Calculated properties

We ran r2SCAN+rVV10 on RuAl(110) on ZrO2(111) (baddeleyite structure) (remark: this method failed a lab check: a work of adhesion's change between two substrates) and found that its W<sub>sep</sub> is 1.54 J/m^2, its work of adhesion (capped at twice the metal surface energy) is 1.54 J/m^2 and its contact angle is 115 deg. When a fcc Cu (100) contact on tetragonal BaHI (001) is calculated with r2SCAN+rVV10 with HSE06 band edges (remark: this method failed a lab check: a barrier's change between two metals on one substrate), the Schottky barrier Φ<sub>n</sub> is 1.17 eV and the Schottky barrier Φ<sub>p</sub> is 2.32 eV. When Pnma Ca2Sn(001) on Pca21 ZrO2(100) is calculated with r2SCAN+rVV10, the W<sub>sep</sub> is 1.23 J/m^2, the closest atomic contact across the interface is 2.24 Å and the interface dipole potential step ΔV is -0.976 eV. We ran r2SCAN+rVV10 with HSE06 band edges on P4/nmm BiOCl(001) on Pnma Bi2S3(100) and found that its hole barrier from the film into the substrate is -2.15 eV and its electron barrier from the substrate into the film is -0.412 eV.